Calculated properties

Zr8Mo (space group I4/mmm); r²SCAN; near-Fermi-level density of states (DOS, window half-width ≈ 0.2 eV) 1.535 states/eV per atom
NbW$_{2}$Pt$_{2}$Al$_{4}$ (space group C222, No. 21), at p = 8 GPa; HSE (remark: doubtful: the average over energy may be far from the value at the Fermi level itself, and can even change the other way); near-Fermi-level density of states (DOS, window half-width ≈ 0.2 eV) 0.416 states/eV per atom
WIrCo$_{2}$ (space group Cmcm, No. 63), (010) biaxial strain, ε = +0.8%; GGA-PBEsol; near-Fermi-level density of states (DOS, window half-width ≈ 0.2 eV) 0.798 states/eV per atom; spin polarisation in the vicinity of the Fermi level 0.91 %; max. atomic spin moment m$_{s}$ 0.307 μ_B; E$_{strained}$ − E$_{unstrained}$ 3.049 meV atom⁻¹; average of the two in-plane principal stresses (tension taken as positive) 5.013 GPa
Y2PdSi (space group P21/m); r²SCAN; near-Fermi-level density of states (DOS, window half-width ≈ 0.2 eV) 0.333 states/eV per atom
Co2CuAl4 (space group I4/mmm); LDA; near-Fermi-level density of states (DOS, window half-width ≈ 0.2 eV) 0.772 states/eV per atom
TaCr$_{2}$ (space group Fd$\bar{3}$m, No. 227); rev-vdW-DF2+SOC; near-Fermi-level density of states (DOS, window half-width ≈ 0.2 eV) 1.074 states/eV per atom
Ti$_{5}$WMn$_{4}$ (space group P4/mmm, No. 123), at p = 4 GPa; mTASK; near-Fermi-level density of states (DOS, window half-width ≈ 0.2 eV) 0.993 states/eV per atom
B11 TiAu (space group P4/nmm, No. 129), under uniaxial strain of +1.6% in the [001] direction, other dimensions fixed; LDA; near-Fermi-level density of states (DOS, window half-width ≈ 0.2 eV) 0.505 states/eV per atom; mean magnitude of the group velocity on the Fermi surface 4.084 10⁵ m/s; E$_{strained}$ − E$_{unstrained}$ 2.035 meV atom⁻¹; uniaxial tensile stress (negative in compression) 3.640 GPa
AgCu$_{2}$Al (space group Pm, No. 6), uniaxial strain ε = -1.2% along [010]; r²SCAN; near-Fermi-level density of states (DOS, window half-width ≈ 0.2 eV) 0.264 states/eV per atom; uniaxial tensile stress (negative in compression) -1.207 GPa
Rh$_{8}$Cu (space group I4/mmm, No. 139), +4.5% [001]/[100] shear strain; GAM; near-Fermi-level density of states (DOS, window half-width ≈ 0.2 eV) 1.861 states/eV per atom
GeS (space group Amm2, No. 38); r²SCAN+rVV10; near-Fermi-level density of states (DOS, window half-width ≈ 0.2 eV) 0.060 states/eV per atom
RhAu (space group I4$_{1}$/amd, No. 141), keeping the RhNi lattice; GGA-PBEsol; near-Fermi-level density of states (DOS, window half-width ≈ 0.2 eV) 1.369 states/eV per atom; mean magnitude of the group velocity on the Fermi surface 3.217 10⁵ m/s
Zr$_{4}$CN$_{3}$ (space group Cmmm, No. 65); r²SCAN; near-Fermi-level density of states (DOS, window half-width ≈ 0.2 eV) 0.287 states/eV per atom
Ce$_{2}$CuRuSi$_{2}$ (space group P$\bar{4}$m2, No. 115); LDA; near-Fermi-level density of states (DOS, window half-width ≈ 0.2 eV) 2.384 states/eV per atom; spin polarisation in the vicinity of the Fermi level 24.70 %; max. atomic spin moment m$_{s}$ 0.295 μ_B
TiHfTaSe$_{6}$ (space group P3m1, No. 156); r²SCAN; near-Fermi-level density of states (DOS, window half-width ≈ 0.2 eV) 0.345 states/eV per atom
GeWSSe$_{3}$ (space group Pm, No. 6), keeping the SnWSSe$_{3}$ lattice; MS-B86bl; near-Fermi-level density of states (DOS, window half-width ≈ 0.2 eV) 0.203 states/eV per atom